BEEF-vdW on rescaled rev-vdW-DF2 geometries run on interstitial hydrogen just below the niobium (110) surface, most stable subsurface site at depths of 2.15 to 4.3 Å, 1.6 H per nm² (remark: the same calculation in rev-vdW-DF2 missed its lab check on pure metals) finished: E_abs = E(host + H) − E(host) − ½ E(H2, gas) = -0.25 eV, E_rel with respect to H_ads = 0.54 eV
ωB97X-D3(BJ) run on gaseous Ge(OAc)2⁻, doublet, rearranged, anion of: bis(acetato)germanium finished: zero point energy (ZPE) = 2.774 eV
HISS run on model 2 of an O vacancy with added 2 H near the a-SiO2/a-InGaZnO4 interface, 5.7 Å from interface 1 on the amorphous SiO2 side (remark: one site in one model; the passivant doesn't stay bonded at the defect; includes a wider rearrangement of the stack; its depth differs with its charge; the same calculation in HSE06 missed its lab check) finished: +4/0 trap level above the valence band edge of amorphous InGaZnO4 = 2.09 eV
r2SCAN+rVV10 run on bare Cu(111), (cyclopentadienyl)tris(dimethylamido)hafnium adsorbed on a full inhibitor layer of butanethiol (bound by BuSH → C4H9S* + ½ H2; 6.1 per nm²), less one molecule per cell,, 1.48 nm² cell (remark: not checked against measurements) finished: molecular adsorption energy, E(surface + molecule) − E(surface) − E(molecule) = -0.77 eV
LAK on r2SCAN geometries run on amorphous mixed oxide of indium, gallium and zinc in the atomic proportions 1:1:4, Zn atom (bonded to 4 O; 3.58 Å from the defect) at an O vacancy (charge 0; the missing O was bonded to 1 In, 1 Ga and 1 Zn; nearest metals Ga at 1.4 Å, In at 1.8 Å, Zn at 2.5 Å, In at 3.5 Å and In at 3.5 Å) (remark: such values missed their lab check; a learned potential made the glass) finished: C_Q(⁶⁷Zn) = 25.3 MHz
r2SCAN run on monolayer NbOBr2 (NbOI2 type), at +4% strain along the metal-oxygen chain axis with the other axis held, relaxed from a polar start (remark: not checked against measurements) finished: lattice constant along the metal-oxygen chain axis = 4.041 Å, lattice constant along the halogen-bridged axis = 7.033 Å, out-of-plane distance Δz between the two surface atomic planes = 4.18 angstrom, metal dimerization (long minus short metal-metal distance across the halogen bridges) = 1.001 Å, 2D electric polarization in the plane of the sheet = 232 pC/m, effective charge per metal atom averaged over the polar displacement = 8.3 e
PBEsol ΔSCF on r2SCAN+rVV10 geometries run on α-cristobalite SiO2 (101) with silanol number αOH = 4.9 nm⁻² (single silanols), C atom (in C12H14Hf; bonded to H, 2 C and Hf; one of 8 alike) of the adsorbed product of the step O-Hf(MeCp)2(OMe)* + H → O-Hf(MeCp)2* + MeOH (earlier: Hf(MeCp)2Me(OMe) binds at O-H and loses Me as CH4), 0.61 nm⁻² coverage (remark: its lab check passed, but had no case like this; the product may have lower forms) finished: C 1s core ionization energy (relative to the vacuum level of the surface with no adsorbate, calibrated using one experimental peak) = 289.68 eV
r2SCAN-D4//ωB97X-D3(BJ) run on gas-phase dissociative ionization e⁻ + SiF(OMe)3 → Si(OMe)3⁺ + F + 2 e⁻ (remark: not checked against measurements) finished: thermodynamic threshold (T = 0 K) = 13.09 eV
RPBE ΔSCF on r2SCAN+rVV10 geometries run on bare RuAl(110), Si atom (bonded to H and 3 Cl) of intact adsorbed SiHCl3, coverage 1.00 per nm² (remark: its lab check passed, but had no case like this; at best metastable, as a reacted form is lower) finished: EB(Si 2p3/2) (EF = 0, calibrated to one experimental line) = 102.79 eV
transition-state theory on rev-vdW-DF2//r2SCAN+rVV10 run on bare W(110) slab, reaction [C2H5O]* + Mo(NtBu)2(NMe2)2 → NMe2* + [C2H5O]Mo(NtBu)2(NMe2) (Mo(NtBu)2(NMe2)2 = bis(tert-butylimido)bis(dimethylamido)molybdenum) at a full inhibitor layer of ethanol (bound by EtOH → C2H5O* + ½ H2; 6.7 per nm²), less one molecule per cell,, 1.48 nm² supercell, gas pressure 10 Pa (remark: not checked against measurements; a higher saddle may lie on the way; an inhibitor lifts off the surface, over an unknown barrier; an unconfirmed saddle; the reference layer relaxed to a lower form; the separated products may be too high; with estimated vibrations) finished: lg(r_net / s⁻¹) per site, competing pathways excluded, T = 150 °C = -37.7, lg(r_net / s⁻¹) per site, competing pathways excluded, T = 250 °C = -31.8, lg(r_net / s⁻¹) per site, competing pathways excluded, T = 350 °C = -27.7
HSE06 run on an N vacancy in a stack of amorphous HfO2 between TaN(001) electrodes, in the electrode's outer plane at interface 1, at a site bonded to 1 Hf + 5 Ta, 8.0×10¹³ per cm² (remark: one site in one model; not checked against measurements) finished: formation energy with EF at the electrode Fermi level, relative to N2 molecules = 1.97 eV
ωB97M-V/SMD//B3LYP-D4 run on oxidative attack of aqueous HO2⁻ on the Si–Sn bond of the SiF3–SnH3 cluster model of SiGeSn, stepwise oxidation mechanism, 3 additional explicit waters, etchant concentration 1 mol/L (remark: this method missed its lab check) finished: free energy of the seventh intermediate, an adduct, with respect to the isolated reactants at 25 °C = -58.6 kJ/mol, Gibbs energy of the eighth transition state relative to the separated reactants (Sn-O forms, Si-Sn breaks and O-O breaks, 25 °C) = -16.5 kJ/mol, ΔGPC relative to isolated reactants (T = 25 °C) = -526.4 kJ/mol
one-shot HSE06 on r2SCAN+rVV10 orbitals and geometries run on slab model of the orthorhombic Pca21 HfO2 (100) surface (free-standing, 6 cation layers), polar axis ∥ c, 1 O removed and 1 NH put in instead at each surface of a 25 Å² cell (remark: not checked against measurements; sensitive to the arrangement of H; the k-mesh can miss a band edge) finished: two-surface average ionization energy (IE) = 6.37 eV, electron affinity averaged over both surfaces = 1.94 eV, computed band-gap energy (counting any surface states) = 4.43 eV
ωB97M-V//ωB97X-D3(BJ) run on TaCl2⁺ formation via neutral loss of OH from TaCl2(OH)⁺ in the gas phase (remark: not checked against measurements) finished: 0 K dissociation energy = 6.02 eV
scalar-relativistic CCSD(T) run on isolated neutral Ca–Ge diatomic system, lowest electronic state found, relative to the separated-atom limit (remark: not checked against measurements) finished: interaction potential at an internuclear distance of 1.1 Å = 71.31 eV, interaction potential at an internuclear distance of 1.2 Å = 47.31 eV, interaction potential at an internuclear distance of 1.3 Å = 31.64 eV, interaction potential at an internuclear distance of 1.4 Å = 21.43 eV, interaction potential at an internuclear distance of 1.5 Å = 14.72 eV, interaction potential at an internuclear distance of 1.6 Å = 10.25 eV
LDA + Kubo-Greenwood on PBEsol geometries run on amorphous solid YAl, quenched from the melt, no thermal motion (remark: the same calculation in r2SCAN missed its lab check on glasses; even the perfect host changes shape in PBEsol, so it may not keep this structure; a learned potential made the glass) finished: residual resistivity = 194 μΩ cm
r2SCAN+rVV10 run on one Mn atom on a free-standing trigonal-prismatic (1H) WSe2 monolayer missing one Se atom from its upper face (remark: not checked against measurements; assumes that the spin changes freely) finished: ΔE‡ for downward passage through the sheet, relative to the landing site on the upper face = 3.63 eV, out-of-plane diffusion barrier across the sheet from the bottom side, from the landing site = 1.38 eV
r2SCAN run on Mn at the Σ9 (114)[1-10] symmetric tilt grain boundary in bcc Mo, substituting for Mo, 2.37 solute atoms per nm² finished: minimum Mn–Mo separation = 2.45 angstrom, Q_Bader of solute Mn = -0.18 e, grain boundary expansion relative to the clean boundary, measured along the boundary normal = -0.12 angstrom
r2SCAN+rVV10//rev-vdW-DF2 run on dissociation of adsorbed AlH2I into adsorbed AlHI and H on the Al/Ni-terminated NiAl(110) surface (remark: the same calculation in rev-vdW-DF2 missed its lab check; the top lies below the separated reactants or products) finished: activation energy from the adsorbed reactant = -0.03 eV, transition-state energy relative to the gas-phase reactant = -2.51 eV
r2SCAN run on amorphous mixed oxide of indium, gallium and zinc in the atomic proportions 5:1:6, In atom (bonded to 4 O; 3.88 Å from the defect) at an O vacancy holding one H (charge +1; as H on metal; the missing O was bonded to 1 In, 1 Ga and 1 Zn; nearest metals Ga at 1.8 Å, Zn at 2.0 Å, In at 2.5 Å, Zn at 3.3 Å and In at 3.8 Å) (remark: not checked against measurements; a learned potential made the glass; without the cell's charged background, about 0.2 eV higher per unit of positive charge; with the core hole its sign may differ) finished: initial-state contribution to the In 1s binding energy shift from the average over In atoms in the defect-free film = -0.11 eV, In 1s BE shift (initial state only, same atom, defective minus pristine) = -0.14 eV
PBE0-D3(BJ)/SMD//B3LYP-D4 with no outer waters run on the aqueous equilibrium [Cu(H2O)6]²⁺ + C4H2O4²⁻ ⇌ [Cu(C4H2O4)(H2O)3] + 3 H2O, ligand, in any protonation state: maleate (remark: the same calculation in ωB97M-V/SMD missed its lab check; the method's mean absolute error on like measurements is 8.8 log units) finished: common logarithm of the equilibrium binding constant at 25 °C = 17.2
one-shot HSE06 on r2SCAN+rVV10 orbitals and geometries run on slab model of the orthorhombic Pca21 Hf0.5Zr0.5O2 (011) surface (free-standing, 8 cation layers), polar axis: c, ordering: alternate Hf and Zr planes, adsorbate loading per face: 1 HF per 37 Å² (remark: not checked against measurements; it may have no barrier to the lower form; sensitive to the arrangement of H; only metastable; the k-mesh can miss a band edge) finished: ionization potential E_vac − E_VBM at the positively polarized surface = 7.19 eV, IE of the P⁻ face = 9.13 eV, EA (positive polar face) = 2.62 eV, electron affinity (EA) on the face with negative polarisation charge = 4.55 eV, computed band-gap energy (counting any surface states) = 4.58 eV
rev-vdW-DF2 run on HfSe2 monolayer supported on a polar α-In2Se3-like Ga2Se3 monolayer, commensurate 1×1 on 1×1 cell with the polar layer strained, its dipole moment away from HfSe2, contact on its octahedrally coordinated side (remark: not checked against measurements) finished: interlayer binding energy per unit area = 19.32 meV/Å^2, interlayer gap Δz between the interfacial atomic planes = 3.050 angstrom
r2SCAN run on 3C-SiC (F-43m), As migration by the interstitial mechanism, path: the lowest for long-range travel, charge +1 (remark: a change of spin could lower the barrier; a rival form or path lies close; not checked against measurements) finished: activation volume for migration (positive when the barrier increases with pressure) = -6.2 Å3, rate of change of the diffusion barrier with equibiaxial tensile strain in the (001) plane, lowest value over orientations = 69 meV/%, strain derivative of the migration barrier for biaxial strain in the (001) plane (tensile positive), maximum over orientations = 163 meV/%, minimum strain derivative of the migration barrier over orientations, uniaxial stress along [110] (tensile strain positive) = -51 meV/%, max. dE_m/dε over orientations (uniaxial stress ∥ [110], tensile ε > 0) = 173 meV/%